DFT results

| formula | theory | remark | result |
|---|---|---|---|
| HfSiS(001) with a Nb3Al2C(100) overlayer | r2SCAN+rVV10 | - | work of separation 1.70 J/m²; shortest distance across 2.47 Å; contact potential -0.86 eV |
| AgGaSe2(103)/AgInSe2(103) | r2SCAN+rVV10 | not checked against measurements | valence offset (film less substrate) -0.01 eV; conduction offset (film less substrate) 0.47 eV |